crystal; symmetry; method; remark; result
Au2ClF3; P-1; rVV10; doubtful; energy relative to the C2 ordering with 50% unlike pairs -26.58 meV per atom
ZnMg5S4Te2; No. 156; PBEsol; -; "second-order elastic constant C33 77.59 GPa; second-order elastic constant C44 9.90 GPa; Poisson's ratio (Voigt–Reuss–Hill average) 0.373; longitudinal sound speed in the polycrystalline material 4.662 km s⁻¹; shear sound speed (polycrystalline) 2.099 km s⁻¹; Debye temperature ΘD from the average sound velocity 240.6 K"